Computed values

ScNbCo4 (F-43m) was studied in DFT (PBEsol), where its formation energy equals -0.27 eV atom⁻¹.
Y4PNS2 (P2/m) was studied in PET-OMat-S (machine-learned potential), where its formation energy equals -1.85 eV atom⁻¹.
Si6Sn2CGe3 (Fmm2) was studied in HSE06 hybrid DFT, where its formation energy equals 0.29 eV atom⁻¹.
Hf2WIn (P4/mmm) was studied in PET-OMat-S (machine-learned potential), where its formation energy equals -0.13 eV atom⁻¹.
AcZn2PN4 (I-42m) was studied in PET-OMat-S (machine-learned potential), where its formation energy equals -0.70 eV atom⁻¹.
Within DFT (PBEsol), Li2GeSTe2 (P3m1) is found to have a formation energy of -0.54 eV atom⁻¹.
Within WC, CsIrS2 (R-3m) is found to have a formation energy of -0.74 eV atom⁻¹.
Within PET-OMAD-S (machine-learned potential), MgAg2SiSe4 (I-42m) is found to have a formation energy of -0.47 eV atom⁻¹.
Pb4Sn2S2Te3Se (C2) was studied in AM05, where its formation energy equals -0.38 eV atom⁻¹.
Within WC, Mg2Zn4Se4STe (P1) (remark: doubtful: it includes the strain energy of another functional's geometry) is found to have a formation energy of -0.83 eV atom⁻¹.
Within r2SCAN+D3(BJ), Ga5As4P (Imm2) is found to have a formation energy of -0.46 eV atom⁻¹.
Ta7Cr (Cmmm) was studied in HSE06 hybrid DFT, where its formation energy equals 0.14 eV atom⁻¹.
YAgSe2 (Pmm2) was studied in DFT (PBEsol), where its formation energy equals -1.15 eV atom⁻¹.
A15 Nb3Ir was studied in DFT-LDA, where its formation energy equals -0.42 eV atom⁻¹.
Within SevenNet-0 (machine-learned potential), TiWRuAl3 (Amm2) is found to have a formation energy of -0.50 eV atom⁻¹.
InNbO4 (F-43m) was studied in HSE06 hybrid DFT, where its formation energy equals -2.24 eV atom⁻¹.
LaLuAg2Cu2Zn6 (Imm2) was studied in PET-MAD-S 1.6 (machine-learned potential), where its formation energy equals -0.28 eV atom⁻¹.
Within r2SCAN meta-GGA, Y4PSbBi2 (P2/m) is found to have a formation energy of -1.35 eV atom⁻¹.
ZrTaPt (P4/nmm) was studied in AM05, where its formation energy equals -0.47 eV atom⁻¹.
Within DFT (PBEsol), Ca2CdZnTe4 (I-4) is found to have a formation energy of -0.83 eV atom⁻¹.
CaZn5O6 (P31m) was studied in DFT-LDA (remark: doubtful: it includes the strain energy of another functional's geometry), where its formation energy equals -1.99 eV atom⁻¹.
Within DFT (PBEsol), Ti4ZnC2S (P-6m2) is found to have a formation energy of -0.99 eV atom⁻¹.
K2Pd2PtTe4 (C2/m) was studied in DFT-LDA (remark: doubtful: it relaxed to a cell whose proportions differ from the given one's by over 8%), where its formation energy equals -0.59 eV atom⁻¹.
Sn2GeSiAs4 (I-42m) was studied in r2SCAN+SOC (remark: doubtful: it includes the strain energy of another functional's geometry), where its formation energy equals 0.16 eV atom⁻¹.
TaBiO5 (P4/n) was studied in HSE06 hybrid DFT, where its formation energy equals -1.66 eV atom⁻¹.
Within r2SCAN+SOC, KAuS (Pnma) is found to have a formation energy of -0.87 eV atom⁻¹.
Within DFT (PBEsol), Ce6Ga2ON (Fm-3m) is found to have a formation energy of -1.06 eV atom⁻¹.
Within HSE06 hybrid DFT, CaAuZn3 (I4mm) is found to have a formation energy of -0.36 eV atom⁻¹.
Ba4SbTe2Br (I4/mmm) was studied in MS1, where its formation energy equals -1.82 eV atom⁻¹.
ZnSnSeO6 (P312) was studied in DFT-LDA, where its formation energy equals -1.32 eV atom⁻¹.
Within DFT (PBEsol), SnCd2Zn2Te5 (R3m) is found to have a formation energy of -0.27 eV atom⁻¹.
K2Li2SeTe (P4mm) was studied in r2SCAN meta-GGA, where its formation energy equals -1.32 eV atom⁻¹.